{"compound": "Ca2MgO3", "space_group": "Immm", "system": "(001) surface, 19.5 Å film", "method": "r2SCAN", "calculated bandgap [eV]": 2.5}
{"compound": "Ta₆Mo₅Co(001) surface", "space_group": "Immm", "system": "20.2 Å thick film", "method": "HSE06", "calculated bandgap [eV]": 0.0}
{"compound": "L21 TaCo₂Ga", "method": "MS-B86bl", "calculated bandgap [eV]": 0.0}
{"compound": "Gd2S3-type Y₂O₃(001) surface", "space_group": "Pnma", "system": "6.4 Å thick film", "lab value": "bulk Y2O3 (Ia-3): band gap 5.5 eV", "method": "PBEsol", "calculated bandgap [eV]": 3.5}
{"compound": "InAlTe₃(100) surface", "space_group": "P2₁/c", "system": "12.4 Å thick film", "method": "HSE03", "calculated bandgap [eV]": 1.5}
{"compound": "KNa₂P", "system": "(110)-oriented film, thickness t ≈ 8 Å (ordered-cell indices)", "method": "HSE06", "calculated bandgap [eV]": 0.6}
{"compound": "Ag₂Au₆InSb", "space_group": "C2", "method": "HSE06", "calculated bandgap [eV]": 0.0}
{"compound": "HfTa₄C₃N", "space_group": "Cm", "method": "vdW-DF-cx", "calculated bandgap [eV]": 0.0}
{"compound": "Sc5RuPd4", "space_group": "P4/mmm", "method": "r2SCAN+SOC", "calculated bandgap [eV]": 0.0}
{"compound": "CaPt3Ga2", "space_group": "P6/mmm", "method": "PBEsol", "calculated bandgap [eV]": 0.0}
{"compound": "RbGeF₂Cl(010) surface", "space_group": "P2₁/m", "system": "12.0 Å thick film", "method": "HISS", "calculated bandgap [eV]": 5.1}
{"compound": "BaMnPtO₆(112̄0) surface", "space_group": "P312", "system": "10.2 Å thick film", "method": "HSE06", "calculated bandgap [eV]": 1.2}
{"compound": "In₂AlGa₂As₄Sb", "space_group": "Cm", "method": "mBJ", "calculated bandgap [eV]": 1.0}
{"compound": "HfV", "space_group": "Pm3̄m", "method": "PBEsol+DMFT", "calculated bandgap [eV]": 0.0}
{"compound": "NbPd", "space_group": "C2/m", "method": "r2SCAN+SOC", "calculated bandgap [eV]": 0.0}
{"compound": "TiCu₂Ga", "space_group": "Fm3̄m", "method": "WC", "calculated bandgap [eV]": 0.0}
{"compound": "ordered Hf₀.₅Ti₀.₅Ni(100) surface", "space_group": "P2₁/m", "system": "14.2 Å thick film", "method": "PBEsol", "calculated bandgap [eV]": 0.0}
{"compound": "Ti₄NbGa₃(101) surface", "space_group": "I4/mcm", "system": "6.7 Å thick film", "method": "r2SCAN", "calculated bandgap [eV]": 0.0}
{"compound": "La2AuGe", "space_group": "Fm-3m", "system": "(110) surface, 7.9 Å film", "method": "HSE06", "calculated bandgap [eV]": 0.0}
{"compound": "RuNi4Al5", "space_group": "P4/mmm", "system": "(110) surface, 8.3 Å film", "method": "HSE06", "calculated bandgap [eV]": 0.0}
{"compound": "ScZr₄Co₅", "space_group": "P4/mmm", "method": "PBEsol+DMFT", "calculated bandgap [eV]": 0.0}
{"compound": "LaRhGeO", "space_group": "P4/nmm", "method": "MS0", "calculated bandgap [eV]": 0.0}
{"compound": "In₂Al₂NAs₃", "space_group": "P4̄m2", "method": "r2SCAN", "calculated bandgap [eV]": 0.2}
{"compound": "Mo3S5Te", "space_group": "Cm", "system": "sheet, 1 layer", "method": "r2SCAN+D3(BJ)", "calculated bandgap [eV]": 1.6}